HSE06//r²SCAN+rVV10 gives the reaction HBr(g) → HBr(surface, split or whole) on initially bare AlN(10-10), after adsorbing 2.2 HBr per nm² (0.93 nm² cell) (remark: not checked against measurements) a mean reaction energy (from zero up to this coverage) of -3.47 eV and a mean reaction energy (from 1.1 per nm² up to this coverage) of -3.66 eV.
r²SCAN+rVV10 predicts that the reaction 1/2 O2(g) → O(surface) on O adsorbed on clean Rh(100), coverage 7.0 nm⁻² (surface unit cell of 1.15 nm²) (remark: this method missed its lab check; its electronic state is in doubt) has a mean reaction energy (from zero up to this coverage) of -2.16 eV and a mean reaction energy (from 3.5 per nm² up to this coverage) of -1.98 eV.
rev-vdW-DF2//r²SCAN+rVV10 gives the reaction 1/2 N2(g) → N(surface) on N adsorbed on clean Ir(111), coverage 5.2 nm⁻² (surface unit cell of 0.76 nm²) (remark: r2SCAN+rVV10 missed its lab check) a mean reaction energy (from zero up to this coverage) of -0.11 eV and a mean reaction energy (from 3.9 per nm² up to this coverage) of 0.03 eV.
rev-vdW-DF2//r²SCAN+rVV10 gives the reaction H(g) → H(surface) on silicon (111) surface, initially bare with a (2×2) adatom and rest-atom structure, with 15.6 × 10¹⁴ H atoms/cm² adsorbed (surface unit cell of 1.53 nm²) (remark: r2SCAN+rVV10 missed its lab check on metals; a rebuilt layer, which a real surface needn't reach) a mean reaction energy (from zero up to this coverage) of -2.87 eV.